First-principles data

formula, case, method, remark, molecular adsorption energy (negative if bound) [eV]
a-SiO₂ with an OH site density of 4.1 sites/nm², "(cyclopentadienyl)tris(dimethylamido)hafnium adsorbed on a full inhibitor layer of bis(dimethylamino)dimethylsilane (bound by SiMe2(NMe2)2 + H* → SiC4H12N* + C2H7N; 2.1 per nm²), 1.45 nm² cell", HSE06-D3(BJ)//r2SCAN+rVV10, not checked against measurements; one patch of a glass that a learned potential made; the slab has a lower form, -0.86